First-principles data

Ge3S2Te4 (P3m1), -0.5% biaxial strain in the (0001) plane by r²SCAN+rVV10 → volume 25.2 Å³ per atom
W6CoPtNi4 (Amm2, No. 38) by r²SCAN+SOC → density of states within about 0.4 eV of the Fermi level 0.746 states/eV per atom
barium squarate (I4_1/amd, No. 141) by r2SCAN (remark: doubtful) → electron effective mass 4.62 electron masses
BiGaO2S (P4mm, No. 99) by MACE-MPA-0 (machine-learned potential) (remark: without LO-TO splitting) → highest zone-center phonon 489 cm⁻¹
Fe5Ge (P-3m1, No. 164) by BEEF-vdW → magnetic moment 1.88 μB per atom
MnCo5Sb (P4/mmm, No. 123) by PBEsol+DMFT → calculated band gap 0.00 eV
C8H6N2O2Te4 (P-1, No. 2), at 1.5 gigapascals by optB86b-vdW → density of states within about 0.4 eV of the Fermi level 0.077 states/eV per atom
Sc4AsTeSeS (Imma, No. 74), ordered, space group Imma, 100% unlike pairs by SCAN → density of states within about 0.4 eV of the Fermi level 0.445 states/eV per atom
ordered ScTe0.75Se0.25 (Cmmm, No. 65) by r2SCAN → longest distance from Sc to its first shell of neighbours 3.138 Å
BeAg2GeSe4 (Aem2, No. 39) by HSE12s (remark: doubtful: it includes the strain energy of another functional's geometry) → energy relative to the I-4 order 107.4 meV/atom
MgTi4Ag2Zn (R-3m, No. 166) by r2SCAN → elastic constant C13 43.80 GPa, elastic constant C33 208.2 GPa, elastic constant C44 13.84 GPa, largest spin moment on one atom 1.110 μB, Poisson's ratio (Hill average) 0.382, longitudinal speed of sound in a polycrystal 4.821 km/s
Z phase (NbCrN), biaxially strained by +0.8% in the (100) plane by r2SCAN → calculated band gap 0.00 eV
KTaO3 (Pm-3m) by B3LYP → calculated band gap 3.86 eV; vs observed: band gap 3.4 eV
rhombohedral CoLa2MnO6 by PBEsol → transverse speed of sound in a polycrystal 2.657 km/s, elastic Debye temperature 397.6 K
La2S2Te (R3m, No. 160) by rev-vdW-DF2 → bulk modulus 30 GPa
Rb2CoF4 (I4/mmm, No. 139), spin polarisation off by r2SCAN → density of states within about 0.4 eV of the Fermi level 0.301 states/eV per atom